Calculated properties

With PBE0-D3(BJ), we obtain for the gas-phase reaction HfCl(OiPr)3 → Hf(OiPr)3 + Cl a r(Hf-Cl), leaving ligand, reactant geometry of 2.375 Å, a Wiberg-Mayer bond order to the leaving group (total) of 0.87, a relaxed bond stiffness (inverse compliance) of the bond being cleaved of 210 N/m, a net Bader charge on the leaving group in the reactant of -0.70 e and a D_e to unrelaxed fragments of 541 kJ/mol.

Calculations on the gas-phase reaction HfFCl3 → HfFCl2 + Cl with PBE0-D3(BJ) yield a r(Hf-Cl), leaving ligand, reactant geometry of 2.309 Å, a Wiberg-Mayer bond order to the leaving group (total) of 1.06, a relaxed bond stiffness (inverse compliance) of the bond being cleaved of 261 N/m, a net Bader charge on the leaving group in the reactant of -0.62 e and a D_e to unrelaxed fragments of 531 kJ/mol.

Calculations on the gas-phase reaction HfCl(OMe)3 → Hf(OMe)3 + Cl with PBE0-D3(BJ) yield a r(Hf-Cl), leaving ligand, reactant geometry of 2.370 Å, a Wiberg-Mayer bond order to the leaving group (total) of 0.88, a relaxed bond stiffness (inverse compliance) of the bond being cleaved of 212 N/m, a net Bader charge on the leaving group in the reactant of -0.70 e and a D_e to unrelaxed fragments of 539 kJ/mol.

Calculations on the gas-phase reaction HfCl2 → HfCl + Cl with PBE0-D3(BJ) yield a r(Hf-Cl), leaving ligand, reactant geometry of 2.312 Å, a Wiberg-Mayer bond order to the leaving group (total) of 1.02, a relaxed bond stiffness (inverse compliance) of the bond being cleaved of 233 N/m, a net Bader charge on the leaving group in the reactant of -0.69 e and a D_e to unrelaxed fragments of 527 kJ/mol.